Simulation summary

PbHg3SSe3 in P3m1 by vdW-DF → mean atomic volume 34 Å³/atom
NbWCu₂Al₄ in #5 by MACE-MPA-0 (machine-learned potential) → mean atomic volume 15 Å³/atom